Simulation summary

Q: What does optB88-vdW//r2SCAN+rVV10 give for the reaction [C8H17S]* + RuO4 → [C8H17S]ORuO3* at a full inhibitor layer of 1-octanethiol (bound by OctSH → C8H17S* + ½ H2; 6.1 per nm²) on Cu (111), bare (supercell area of 1.48 nm²) (remark: not checked against measurements; from a constrained structure, not a true saddle; the top may be a constrained point on the way into the layer)?
A: The apparent barrier (transition state vs. separated reactants) is 1.61 eV.

Task: estimate the r2SCAN+rVV10 result for the reaction Ru(tmm)(CO)3 → Ru(tmm)(CO)2* + CO (Ru(tmm)(CO)3 = tricarbonyl(trimethylenemethane)ruthenium) at a full inhibitor layer of bis(dimethylamino)dimethylsilane (bound by SiMe2(NMe2)2 + H* → SiC4H12N* + C2H7N; 0.7 per nm²) on methylated a-SiO₂ slab modeling SiOCH, bearing 2.8 Si-CH₃ groups and 1.4 OH groups per nm² (supercell area of 1.45 nm²) (remark: not checked against measurements; a spectator ligand has slipped on or left its metal; from a constrained structure, not a true saddle; one patch of a glass that a learned potential made; the constraint may raise the top; the slab may have a lower form; the true top may be higher).
Answer: apparent barrier (transition state vs. separated reactants) 1.87 eV, activation energy from the adsorbed state 2.46 eV and transition-state energy difference between the inhibited and uninhibited surfaces (inhibited − uninhibited, each at its best site) 0.67 eV

Task: estimate the r2SCAN+rVV10 result for the reaction [C4H10O3Si]H* + Hf(NMe2)4 → [C4H10O3Si]Hf(NMe2)3* + HNMe2 (Hf(NMe2)4 = tetrakis(dimethylamido)hafnium) at a full inhibitor layer of butyltrihydroxysilane (bound by Si(nBu)(OH)3 → SiC4H11O3* + ½ H2; 5.1 per nm²), less one molecule per cell, on Ru (0001), bare (supercell area of 1.57 nm²) (remark: not checked against measurements; the reference layer relaxed to a lower form).
Answer: apparent barrier (transition state vs. separated reactants) 0.41 eV and activation energy from the adsorbed state 1.04 eV

Task: estimate the r2SCAN+rVV10 result for the reaction Ru(acac)2(CO)2 → Ru(acac)(CO)2* + acac* (Ru(acac)2(CO)2 = bis(acetylacetonato)dicarbonylruthenium) on Mo (110), bare (supercell area of 1.54 nm²) (remark: this method missed its lab check on barriers; a higher saddle may lie on the way; a lower path may exist; a structure isn't fully relaxed; an unconfirmed saddle; the saddle may be that of another motion).
Answer: apparent barrier (transition state vs. separated reactants) -5.51 eV and largest barrier from any local minimum along the path 0.52 eV

Q: What does ωB97M-V//r2SCAN+rVV10 give for the reaction O-H* + Hf(NMe2)4 → O-Hf(NMe2)3* + HNMe2 (Hf(NMe2)4 = tetrakis(dimethylamido)hafnium) at a full inhibitor layer of p-toluidine (bound by toluidine + OH* → C7H8N* + H2O; 4.2 per nm²) on amorphous HfO2 with 6.7 OH per nm² (1.19 nm² cell) (remark: not checked against measurements; from a constrained structure, not a true saddle; one patch of a glass that a learned potential made)?
A: The apparent barrier (transition state vs. separated reactants) is 4.94 eV, the activation energy from the adsorbed state is 5.71 eV and the transition-state energy difference between the inhibited and uninhibited surfaces (inhibited − uninhibited, each at its best site) is 7.07 eV.

Q: What does r2SCAN+rVV10 give for the reaction O-[C6H11]* + Hf(NMe2)4 → O-Hf(NMe2)3* + [C6H11]NMe2 (Hf(NMe2)4 = tetrakis(dimethylamido)hafnium) at a full inhibitor layer of 3-hexyne (bound by hexyne + H* → C6H11*; 3.1 per nm²), less one molecule per cell, on TiN(111) terminated by a full O overlayer where the next N plane would sit, with one H per three O (supercell area of 1.62 nm²) (remark: not checked against measurements; a surface atom is drawn up, over an unknown barrier; from a constrained structure, not a true saddle; other bonds change too)?
A: The apparent barrier (transition state vs. separated reactants) is 2.69 eV and the activation energy from the adsorbed state is 3.30 eV.

Q: What does rev-vdW-DF2//r2SCAN+rVV10 give for the reaction Ta(NtBu)(NMe2)3 → Ta(NtBu)(NMe2)2* + NMe2* (Ta(NtBu)(NMe2)3 = (tert-butylimido)tris(dimethylamido)tantalum) at a full inhibitor layer of butanethiol (bound by BuSH → C4H9S* + ½ H2; 6.1 per nm²) on W (110), bare (supercell area of 1.48 nm²) (remark: not checked against measurements; from a constrained structure, not a true saddle)?
A: The apparent barrier (transition state vs. separated reactants) is 8.66 eV, the activation energy from the adsorbed state is 9.18 eV and the transition-state energy difference between the inhibited and uninhibited surfaces (inhibited − uninhibited, each at its best site) is 12.38 eV.

Task: estimate the optB88-vdW//r2SCAN+rVV10 result for the reaction C8H18O3P* + H2 → OctPO3H2 + H* at a full inhibitor layer of octylphosphonic acid (bound by OctPO3H2 + NH2* → PC8H18O3* + NH3; 4.3 per nm²) on a-Si₃N₄ with 4.3 NH₂/nm² and 4.3 NH/nm² (supercell area of 1.16 nm²) (remark: r2SCAN+rVV10 missed its lab check on layers' densities and losses; its edge-sharing tetrahedra may be unusually reactive; one patch of a glass that a learned potential made; the slab has a lower form).
Answer: apparent barrier (transition state vs. separated reactants) 2.49 eV, largest barrier from any local minimum along the path 2.21 eV, ΔE_rxn (separated reactants → adsorbed products) 0.94 eV, overall energy change of reaction from isolated reactants to isolated products 3.64 eV and gaseous product desorption energy 2.70 eV

Task: estimate the optB88-vdW//r2SCAN+rVV10 result for the reaction O-H* + WF6 → O-WF5* + HF at a full inhibitor layer of (dimethylamino)trimethylsilane (bound by SiMe3(NMe2) + H* → SiC3H9* + C2H7N; 2.7 per nm²) on a-Al₂O₃ with a surface OH coverage of 7.2 per nm² (supercell area of 1.11 nm²) (remark: not checked against measurements; one patch of a glass that a learned potential made; the slab has a lower form).
Answer: apparent barrier (transition state vs. separated reactants) 1.01 eV, activation energy from the adsorbed state 1.53 eV, transition-state energy difference between the inhibited and uninhibited surfaces (inhibited − uninhibited, each at its best site) 1.63 eV, ΔE_rxn (separated reactants → adsorbed products) 0.43 eV and overall energy change of reaction from isolated reactants to isolated products 0.06 eV

Task: estimate the rev-vdW-DF2//r2SCAN+rVV10 result for the reaction O-H* + MoO2Cl2 → O-MoO2Cl* + HCl at a full inhibitor layer of bis(dimethylamino)dimethylsilane (bound by SiMe2(NMe2)2 + H* → SiC4H12N* + C2H7N; 2.0 per nm²) on OH-terminated a-MoO₃ (4.1 OH/nm²) as a model for molybdenum native oxide (supercell area of 1.46 nm²) (remark: not checked against measurements; from a constrained structure, not a true saddle; one patch of a glass that a learned potential made).
Answer: apparent barrier (transition state vs. separated reactants) 0.17 eV, activation energy from the adsorbed state 0.79 eV and transition-state energy difference between the inhibited and uninhibited surfaces (inhibited − uninhibited, each at its best site) 0.01 eV